First-principles data

CdTe2Tl2 (P2_1/c) / r²SCAN+rVV10 / calculated minimum direct band gap 1.43 eV
ordered K1.5Na0.5Se (Ibam), (010) surface / r²SCAN+rVV10 / surface energy σ 0.29 J/m²
Ge3O8Zn2 (P4_332) / the study of doping limits (r²SCAN, against HSE06's band edges) / p-type Fermi-level pinning energy above the valence-band maximum 2.30 eV
Lu3Pd4Si4 (Immm), non-spin-polarized / r²SCAN+rVV10 / mass per unit volume 9.51 g cm⁻³ / cohesive energy (E_coh) 5.59 eV atom⁻¹ / DOS at the Fermi level 0.525 per eV per atom